Computed values

When SSb2Te2(010) surface [C2/m] (t_film = 4.1 Å) is calculated with PET-MAD-S 1.6+D3(BJ) (machine-learned potential), the specific surface energy is 0.20 J/m2.
When Co2Fe3Ni(110) surface [P4/mmm] (t_film = 4.1 Å) is calculated with DFT (PBE), the specific surface energy is 2.02 J/m2.
When α-O3Rh2(0001) surface (t_film = 6.9 Å) is calculated with DFT (PBEsol), the specific surface energy is 1.52 J/m2.
When ordered NiSe0.5S0.5(11-20) surface [P-6m2] (t_film = 7.1 Å) is calculated with DFT (PBE), the specific surface energy is 0.16 J/m2.